DFT results

r2SCAN run on CdMgSSe2Zn in Cc, no. 9 finished: ΔHf = -1.07 eV atom⁻¹
optB88-vdW run on ordered LiBa0.5Ca0.5P in P-3m1, no. 164 (remark: without LO-TO splitting) finished: highest optical phonon frequency at Γ = 425 cm⁻¹
RS-DDH run on B2Ba2CdO6 in C2/m, no. 12, +3% uniaxial deformation along [010], cell otherwise fixed finished: calculated energy band gap = 6.11 eV
PBEsol run on Cd3GaIn2Sr2Zn2 in C2, no. 5 (remark: without LO-TO splitting) finished: highest optical phonon frequency at Γ = 195 cm⁻¹
LDA run on ordered AlAs0.25Sb0.75 in Amm2, no. 38 finished: mh* (harmonic average over directions) = 0.175 m0
r2SCAN run on In7Al in P-6m2 finished: ΔHf = 0.09 eV atom⁻¹
PET-OMat-S (machine-learned potential) run on RhTa5 in C2/m, no. 12 (remark: without LO-TO splitting) finished: highest optical phonon frequency at Γ = 182 cm⁻¹
r2SCAN+SOC run on LuScSe2 in R3m, no. 160 finished: calculated energy band gap = 0.00 eV
r2SCAN run on Ca2O5RbTa in Immm, no. 71 finished: lowest ω_opt(Γ) (< 0 if imaginary) = 96.41 cm⁻¹, directionally averaged lattice thermal conductivity κL at 300 K = 3.715 W/m-K, Tr(κL)/3 at 300 K with zero isotopic mass variance = 3.728 W/m-K
PBEsol run on Cu2SnSSe2 in Cmc21 finished: ΔHf = -0.28 eV atom⁻¹
MACE-MPA-0 (machine-learned potential) run on GeTaV in Imma, no. 74 finished: ΔHf = -0.24 eV atom⁻¹
optPBE-vdW run on K2SnBr4 in C2/m (remark: doubtful: it relaxed to a cell whose proportions differ from the given one's by over 8%) finished: compression modulus = 16 GPa